Compound & Case & Theory & Remark & E_removal (neutral SiCl3 to infinite separation, unrelaxed) [eV] \\
\hline
Si(100)-(2×1):H surface (initially one H per dimer atom) with HCl added at a coverage of 5.1 nm⁻² & recoil ejection of SiCl3 from the surface, outward momentum normal to the surface imparted to the entire SiCl3 moiety, attached via 1 Si–Si bond with its Si lying 1.07 Å beneath the topmost atom, 1.18 nm² simulation cell, 0 K & PBEsol on r2SCAN geometries & the same calculation in r2SCAN missed its lab check on differences between elements' cohesive energies & 3.01 \\